1. R-3m GeSb2Te4(0001) on P63/mmc Al5C3N(0001): r2SCAN+rVV10 with HSE06 band edges (remark: this method missed its lab check) conduction band step from the substrate to the film -1.61 eV
2. Pb2ZrTiO6(110) [perovskite (100)] covered by As2Se3(010): r2SCAN+rVV10 with HSE06 band edges (remark: this method missed its lab check) conduction band step from the substrate to the film -1.22 eV
3. LuNbO4(010) covered by Bi2O3(010): r2SCAN+rVV10 with HSE06 band edges (remark: this method missed its lab check) conduction band step from the substrate to the film 0.07 eV
4. NaLuS2(10-14) covered by Bi2SiO5(100): r2SCAN+rVV10 with HSE06 band edges (remark: this method missed its lab check) conduction band step from the substrate to the film -1.03 eV
5. BiOF(001) covered by CdP2(100): r2SCAN+rVV10 with HSE06 band edges (remark: this method missed its lab check) conduction band step from the substrate to the film 0.95 eV
6. I4/mmm Ba2ZrS4(001) on I23 Bi12GeO20(100): r2SCAN+rVV10 with HSE06 band edges (remark: this method missed its lab check) conduction band step from the substrate to the film -0.89 eV
7. Ga2AsP(100) [zincblende (110)] covered by Bi2Se3O10(110): r2SCAN+rVV10 with HSE06 band edges (remark: this method missed its lab check) conduction band step from the substrate to the film -0.01 eV
8. Fm-3m PbS(100) on P63mc InN(11-20): r2SCAN+rVV10 with HSE06 band edges (remark: this method missed its lab check) conduction band step from the substrate to the film 0.99 eV
9. PbTi3O7(100) covered by Bi2S3(100): r2SCAN+rVV10 with HSE06 band edges (remark: this method missed its lab check) conduction band step from the substrate to the film -1.13 eV
10. AgAlTe2(110) covered by Bi2Se3O10(11-1): r2SCAN+rVV10 with HSE06 band edges (remark: this method missed its lab check) conduction band step from the substrate to the film -1.01 eV
11. MgSe(100) covered by Bi2O2Se(101): r2SCAN+rVV10 with HSE06 band edges conduction band step from the substrate to the film -1.84 eV
12. TlInSe2(100) covered by AlP(111)A: r2SCAN+rVV10 with HSE06 band edges (remark: this method missed its lab check) conduction band step from the substrate to the film -0.45 eV
13. PbSe(110) covered by Tm2O3(110): r2SCAN+rVV10 with HSE06 band edges (remark: 4f levels left out; this method missed its lab check) conduction band step from the substrate to the film 2.99 eV
14. Bi2S3(100) covered by Rb2Se(110): r2SCAN+rVV10 with HSE06 band edges conduction band step from the substrate to the film 1.96 eV
15. R-3m Ge4As2Te7(0001) on Fm-3m SrF2(111): r2SCAN+rVV10 with HSE06 band edges (remark: this method missed its lab check) conduction band step from the substrate to the film -4.09 eV
16. P3121 Se(10-10) on P4/nmm BiOF(001): r2SCAN+rVV10 with HSE06 band edges (remark: this method missed its lab check) conduction band step from the substrate to the film -0.65 eV